Simulation summary

amorphous form of Ga2O3, Ga atom (bonded to 4 O; 3.69 Å from the defect) at an O vacancy with one H 2.5 Å away (charge -1; as H on metal; the missing O was bonded to 3 Ga; the metals nearest to the vacant site are Ga at 1.1 Å, Ga at 1.6 Å, Ga at 2.5 Å, Ga at 3.1 Å and Ga at 3.4 Å) by DFT-r2SCAN (remark: such values missed their lab check; a learned potential made the glass; metals trap two of the electrons) -> quadrupole coupling C_Q of ⁷¹Ga 31.7 MHz, field-gradient asymmetry η 0.89
the aqueous cleavage of the Si-Si bond of SiH(OSiH3)(SiH3)-SiH3 (a cluster model of silicon's native oxide) by NH2O⁻, 3 further explicit waters, etchant at 1 mol/L, associative path by PBE0-D3(BJ)/SMD//B3LYP-D4 (remark: this method missed its lab check; the change with temperature is unreliable) -> log10 of the Eyring rate per bond in s⁻¹ (80 °C, 1 mol/L of etchant) 4.2
reaction AlH3(N(CH3)3)* → AlH2(N(CH3)3)* + H* on Ir(111) precovered with 2.5 Me-amd per nm², 1.61 nm² cell, Me-amd: N,N'-dimethylacetamidinate by harmonic transition-state theory on rev-vdW-DF2 (remark: this method missed its lab check on clean surfaces' barriers; may be too fast, as any rise to the separated fragments isn't counted) -> log10 of the reaction probability per collision from the gas (300 °C, if the layer doesn't block it) 0.0
amorphous In-Ga oxide (In:Ga = 3:1), O atom (bonded to 3 In and 1 Ga; 2.94 Å from the defect) at an O vacancy holding one H (charge +1; as H on metal; the missing O was bonded to 4 In; nearest metals In at 2.0 Å, In at 2.2 Å, In at 2.4 Å, In at 2.6 Å and In at 3.3 Å) by DFT-r2SCAN (remark: not checked against measurements; a learned potential made the glass; without the cell's charged background, about 0.2 eV higher per unit of positive charge; with the core hole its sign may differ) -> initial-state O 1s binding-energy shift (relative to its element's mean in the defect-free film) 0.65 eV, initial-state O 1s binding-energy shift (relative to the same atom without the defect) 0.06 eV
aqueous cleavage of the Si-O bond of Si(OH)2F-OH by HO2⁻ (keeping its O-O bond), microsolvated by 3 extra waters, 1 mol/L etchant, associative route by LC-ωPBE-D3(BJ)/SMD//B3LYP-D4 (remark: this method missed its lab check) -> Gibbs energy of the reactant complex relative to the separated reactants (25 °C) -16.5 kJ/mol, Gibbs energy of the first transition state relative to the separated reactants (Si-O forms, 25 °C) 15.6 kJ/mol, Gibbs energy of the intermediate relative to the separated reactants (adduct, 25 °C) -16.9 kJ/mol, Gibbs energy of the second transition state relative to the separated reactants (Si-O breaks and H transfer, 25 °C) 40.7 kJ/mol, Gibbs energy of the product complex relative to the separated reactants (25 °C) 0.1 kJ/mol
Ga at the coincidence interface of Al(111) with Ti-terminated TiN(111), one solute atom per 0.90 nm², matched at 13:12 surface cells, rotated by 16.1°, TiN strained by -1.7% and -1.7% by DFT-PBEsol (remark: not checked against measurements; an idealized interface, with no sites tried inside the TiN) -> segregation energy from a substitutional site in bulk Al (negative if bound) (most stable site) -0.23 eV
Ir atom dissolved interstitially in amorphous Al2SiO5, cell average, taking the minimum-energy configuration from each cell by DFT-r2SCAN (remark: not checked against measurements; a learned potential made the glass) -> transition level above valence band (+3/+2) 0.69 eV, transition level above valence band (+2/+1) 1.07 eV, transition level above valence band (+1/0) 2.15 eV, transition level above valence band (0/-1) 2.88 eV
bare Ge(100), with buckled dimers (p(2×2)), Cl atom (bonded to Ge of the surface) of reacted PCl3 (split into Cl2P (on Ge) and Cl (on Ge)), coverage 0.78 per nm² by r2SCAN+rVV10 (remark: other products may be lower) -> bond length Cl-Ge (to the surface) 2.20 Å, height above the adsorbate-free surface's top heavy atom 1.6 Å
reconstructed α-cristobalite SiO2(101) with NH2, after replacing 0.6 NH2 per nm² by F, 1.63 nm² supercell by rev-vdW-DF2//r2SCAN+rVV10 (remark: the surface is metastable, as it has a lower form) -> shift of the vacuum level from the unmodified surface (against the potential deep in the slab) 0.25 eV
4H-SiC, titanium–magnesium defect pair (Ti(Si)–Mg(Si)), hk configuration on Si sites, total magnetic moment 3 μ_B for q = +1 and 2 μ_B for q = 0 by DFT-HSE06 (remark: the spin is unsure; the pair isn't bound at some charges; such barriers missed their lab check, and real ones can be far lower) -> classical capture barrier from the configuration-coordinate curves (hole capture at charge 0) 0.01 eV, Marcus capture barrier (hole capture at charge 0) 0.01 eV
polar orthorhombic (Pca21) HfO2 with La on 3.12% of the cation sites and H on 1.56% of the anion sites, stress-free, one quasi-random Hf31LaO63H cell, uniform polarization reversal with oxygen crossing the cation planes, through Pbcm by DFT (LDA) (remark: not checked against measurements) -> switching barrier 163.5 meV per formula unit, energy of the reversed state relative to the start, with the dopants left in place -0.1 meV per formula unit, spontaneous polarization (half the charge switched along c) 66.9 μC/cm²
OsAl [Pm-3m], Re migration by the vacancy mechanism, on Al's site, paired with a vacancy of Al by RPBE on r2SCAN geometries (remark: the same calculation in r2SCAN missed its lab check) -> activation energy of diffusion at a fixed vacancy concentration 4.66 eV
unpassivated β-Si3N4 (0001) surface, etch step SOCl2(g) → Cl (on 1 Si) + SOCl (on 1 N and 1 Si) (SOCl2 breaking its S-Cl bond), cell area 1.50 nm² by HSE06-D3(BJ)//r2SCAN+rVV10 (remark: a lower product lies off this path; the surface is metastable, as it has a lower form) -> theoretical gap of the thin slab with its surface states (with the products adsorbed) 2.58 eV
2H-MoS2, rhenium atom occupying a molybdenum lattice site, M_tot = 0 μ_B at q = +1, M_tot = 1 μ_B at q = 0 by DFT-HSE06 (remark: such values missed their lab check) -> emission width at 0 K (hole capture at charge 0) 0.18 eV
missing nitrogen atom with 2 added hydrogen atoms near the interface of Si3N4 with the polar faces of Al0.25Ga0.75N, a-Si3N4, 1.2 Å from interface 1 on metal-polar Al0.25Ga0.75N(0001) by DFT-r2SCAN (remark: one site in one model; the defect moves or rebonds away from this site; not checked against measurements) -> binding energy (positive if bound) relative to 2 separate atoms of interstitial H 5.7 Å into the amorphous Si3N4 (Fermi level at the VBM of Al0.25Ga0.75N) -1.19 eV, binding energy (positive if bound) relative to 2 separate atoms of interstitial H 5.7 Å into the amorphous Si3N4 (Fermi level at the CBM of Al0.25Ga0.75N) -1.37 eV
one-layer AlGaSeTe2 sheet isostructural with α-In2Se3, atomic layers Te-Al-Se-Ga-Te counted from the bottom, polar AbBaC stacking held at the lattice of the polar form, whose tetrahedral metal is at the bottom by DFT (LDA) (remark: not checked against measurements; the gap closes away from the polar form, so it's sensitive to the k-mesh; the polar form is unstable) -> energy relative to the polar form 13.73 meV per 5-atom cell
amorphous Ta36Ti24N40, melt-quenched by DFT-PBEsol (remark: one sample is partly crystalline; a learned potential made the glass) -> typical distance from Ti to the nearest Ti 2.82 Å, typical distance from Ti to the nearest Ta 2.81 Å, typical distance from Ti to the nearest N 2.00 Å, typical distance from Ta to the nearest Ta 2.79 Å, typical distance from Ta to the nearest N 2.07 Å, typical distance from N to the nearest N 2.70 Å
rutile SnO2 [No. 136], palladium atom occupying a tin lattice site, charge +1, spin 1/2, about C2v symmetry, nucleus: Sn with 6 O at 2.06 to 2.07 Å, 3.71 Å from the atom with the most spin, mean of 2 alike by DD-PBE0 on HSE06 geometries -> net spin on the atom (in its Voronoi cell) 0.000 electrons
amorphous Zr2Al2O7, one Ar atom, at one cell's bottleneck, in a ring of 1 Al, 4 Zr and 5 O atoms, centred 1.73 Å from the nearest atom of the undisturbed glass, closest contact Ar to O 2.38 Å by transition-state theory on r2SCAN+rVV10 (remark: not checked against measurements; a learned potential made the glass; bonds of the glass change; a lower path may be missing; uncertain by an order of magnitude or more; a real film may be far more permeable) -> log10 of the permeability in mol/(m s Pa) (that cell's, dilute gas, 25 °C) -103.3, log10 of the permeability in mol/(m s Pa) (that cell's, dilute gas, 200 °C) -70.4, log10 of the permeability in mol/(m s Pa) (that cell's, dilute gas, 400 °C) -53.8
amorphous oxide with a metal composition of In:Ga:Zn = 5:1:6, random O atom, no defects by r2SCAN with half a core hole (remark: such values missed their lab check; a learned potential made the glass) -> onset of the O K-edge absorption (where the cross-section reaches 0.25 Mb, with 1 eV broadening, calibrated to ZnO's measured peak, mean over the 10 sites where it's bonded to 3 In and 1 Zn) 531.41 eV, onset of the O K-edge absorption (where the cross-section reaches 0.25 Mb, with 1 eV broadening, calibrated to ZnO's measured peak, mean over the 3 sites where it's bonded to 4 In) 531.28 eV, onset of the O K-edge absorption (where the cross-section reaches 0.25 Mb, with 1 eV broadening, calibrated to ZnO's measured peak, mean over the 5 sites where it's bonded to 1 In, 1 Ga and 2 Zn) 532.13 eV, onset of the O K-edge absorption (where the cross-section reaches 0.25 Mb, with 1 eV broadening, calibrated to ZnO's measured peak, mean over the 3 sites where it's bonded to 1 In and 2 Zn) 531.37 eV, onset of the O K-edge absorption (where the cross-section reaches 0.25 Mb, with 1 eV broadening, calibrated to ZnO's measured peak, mean over the 7 sites where it's bonded to 1 In and 3 Zn) 531.66 eV, onset of the O K-edge absorption (where the cross-section reaches 0.25 Mb, with 1 eV broadening, calibrated to ZnO's measured peak, mean over the 3 sites where it's bonded to 4 Zn) 532.05 eV
(Mg, Si) co-doped layered hexagonal GaN with 16.7% Mg and 16.7% Si on the cation sites, layers held flat, Ga32Mg8Si8N48 SQS supercell, one configuration, coherent with wurtzite (0001) at +2% biaxial strain by r2SCAN+rVV10 -> mean Bader charge of Ga 1.70 e, mean Bader charge of Mg 1.71 e, mean Bader charge of Si 3.13 e, mean Bader charge of N -1.94 e
bare Ta(110), C atom (bonded to H and 2 O, and to Ta of the surface) of intact adsorbed HCOOH, coverage 0.81 per nm² by RPBE ΔSCF on r2SCAN+rVV10 geometries (remark: not checked against measurements) -> core-level C 1s binding-energy shift (relative to C bonded to H and 2 O in gaseous HCOOH, after adding the adsorbate-free surface's work function) -3.84 eV
H-saturated Si0.5Ge0.5(100)-(2×1) with one H per dimerized surface atom, band of the antisymmetric C-H stretch of CH3 bonded to N (mixed with the antisymmetric C-H stretch of CH3 bonded to C; the higher in wavenumber of 2 such; one mode per cell) at the reacting site after the step Si-H* + Hf(NEtMe)4 → Si-Hf(NEtMe)3* + HNEtMe, 1.2 nm² surface cell by r2SCAN+rVV10 (remark: one random arrangement of the alloy; the product may have lower forms) -> mean length of the stretching bonds 1.093 Å, Cartesian force constant between the bond's two atoms (along the bond) 29.8 eV/Å², share of the named motion in the band 79 %
hafnium zirconium oxide (HfZrO4) [No. 7], tungsten–lanthanum defect pair (W(Hf)–La(Hf)), polar orthorhombic phase, Hf and Zr in alternate (001) planes, charge -2, spin 3/2, about C1 symmetry, nucleus: Zr with 7 O at 2.08 to 2.22 Å, 3.43 Å from the atom with the most spin by DD-PBE0 on HSE06 geometries (remark: hardly checked against measurements for such a metal; the isotropic part is numerically unsure by about 3 MHz; the isotropic part lacks core polarization) -> isotropic ⁹¹Zr hyperfine coupling a -6.86 MHz
monoclinic HfO2, vacancy–nitrogen defect pair (v(O)–N(O)), 4-fold Hf-coordinated O site (mean distance 2.20 Å) and 4-fold Hf-coordinated O site (mean distance 2.20 Å), total magnetic moment 0 μB for q = -1 and 1 μB for q = -2, metastable configuration for q = -2 by DD-r2SCAN (remark: the pair isn't bound at some charges; such values missed their lab check) -> vertical photoionization energy (electron release from charge -2) 1.27 eV
H-Si(100) surface (2×1, 1 H on each dimer atom), etch step H(g) → H (on the site's neighbour Si), with the surface's Si-Si parted (the first reaction of H• near the Si-Si back bond of (*Si)2(*SiH)SiH; biaxially strained by +2%), cell area 1.23 nm² by HSE06-D3(BJ)//r2SCAN+rVV10 (remark: not checked against measurements) -> reaction energy (from the separated reactants to the product) -1.00 eV
amorphous Ga-Zn oxide (Ga:Zn = 1:1), Zn atom (neighbours O at 1.96, 2.04 and 2.35 Å; H at 1.60 Å; nearest metal Ga at 2.64 Å; 1.6 Å from the defect) at an O vacancy with one H 2.2 Å away (charge -1; as H on metal; the missing O was bonded to 1 Ga and 3 Zn; the metals nearest to the vacant site are Ga at 1.5 Å, Zn at 1.7 Å, Zn at 1.8 Å, Zn at 2.0 Å and Ga at 3.3 Å) by LAK ΔSCF on r2SCAN geometries (remark: not checked against measurements; a learned potential made the glass; metals trap two of the electrons; without the cell's charged background, about 0.2 eV higher per unit of positive charge) -> core-level Zn 2p binding-energy shift (relative to its element's mean in the defect-free film) 0.56 eV
non-crystalline In-Ga oxide of metal composition In:Ga = 2:1, In atom (bonded to 6 O; 2.98 Å from the defect) at an O vacancy holding one H (charge +1; as H on metal; the missing O was bonded to 4 In; nearest metals In at 2.0 Å, In at 2.3 Å, In at 2.4 Å, In at 2.5 Å and In at 3.3 Å) by LAK on r2SCAN geometries (remark: such values missed their lab check, which had only other elements; a learned potential made the glass; includes a lasting rearrangement of the glass) -> quadrupole coupling C_Q of ¹¹⁵In 189 MHz
clean In0.5Ga0.5As(110), surface Ga atom (bonded to 3 As, and to F of the adsorbate; 2.7 Å below the adsorbate-free surface's top heavy atom) beside reacted NF3 (split into F2N (on As) and F (on Ga and In)), 0.69 nm⁻² coverage by r2SCAN on r2SCAN+rVV10 geometries (remark: the alloy is an ordered stand-in; other products may be lower) -> Bader charge of Ga (ground state) 1.02 e, Bader charge of Ga (with the core hole, counting its charge) 0.99 e
Ru [No. 225], under equibiaxial tensile strain in the (110) plane, relaxed along the normal by DFT-PBEsol (remark: past the first instability in r2SCAN) -> mean in-plane true stress (at 16% biaxial strain) 46.4 GPa
wurtzite GaN, vacancy–cadmium defect pair (v(N)–Cd(Ga)), charge +2, atom: N with 3 Ga at 1.89 to 1.93 Å and 1 Cd at 2.14 Å, 2.1 Å from the defect by DFT-r2SCAN -> Bader charge of N (ground state) -1.55 e, change in the Bader charge of N (from the perfect crystal) 0.06 e
second transition state in the aqueous cleavage of the In-O bond of In(OH)2(H2O)-OGa(OH)2(H2O) (a cluster model of an oxide of In, Ga, Zn or Sn, such as IGZO or ITO) by oxalic acid, 3 further explicit waters, etchant at 1 mol/L, a path on which the metal first binds the new group; at this point: In-O forms by ωB97M-V/SMD//B3LYP-D4 -> In-O Wiberg bond order (bond to the leaving group) 0.36, intrinsic atomic orbital charge on the central In 1.63 e, intrinsic atomic orbital charge on the leaving O -0.85 e, In-O Wiberg bond order (forming bond) 0.04